Simulation summary

Formula  Space group  System  Functional  Remark  Result
tetragonal platinum dibismuthide  I4/mmm  -  LDA (VWN)  -  average DOS within approximately ±0.2 eV of the Fermi level 0.441 states/eV per atom; Fermi velocity averaged over the Fermi surface 7.456 10⁵ m/s
pyrite-type nickel disulfide  Pa3̄  selenium replacing sulfur (Se_S), 12.5% Se-doped  WC+SOC  -  average DOS within approximately ±0.4 eV of the Fermi level 0.712 states/eV per atom
Pb3SSe2  Immm  neutral Se-on-Pb antisite (site 2 of 2), 30-atom cell  DFT-PBE  -  mean outward displacement of first-shell atoms from the defect site -0.128 Å; maximum change in position of a host atom 0.404 Å
Bi₂Se₂Te  -  freestanding sheet  rSCAN  -  ionisation energy 6.28 eV
CrNiSe2  P-3m1  Bi substituting for Se, 1 in 18  DFT-PBEsol  -  unit cell dimension a 3.633 Å; unit-cell edge length c 5.519 Å; doped-site bond distance d_avg, averaged over the 6 nearest neighbours 2.685 Å; ΔV/V (per-atom volumes) 1.614 %
monoclinic Mg₂SiGeO₆  Cm  -  DFT (r2SCAN)  doubtful: it includes the strain energy of another functional's geometry  ΔH_mix relative to MgSiO₃ (C2/m) and MgGeO₃ (C2/m) 12.03 meV/atom
orthorhombic CoNiSi₄ (cobalt nickel silicide)  Pmmn  (100) surface, thickness t = 7.5 Å  DFT-PBEsol  -  γ_surf 1.77 J/m²
1T-hafnium disulfide  P3̄m1  lutetium replacing hafnium (Lu_Hf), +3% biaxial strain in the (0001) plane, 1/9 doping  PBE+D3(BJ)  -  substitution energy 0.24 eV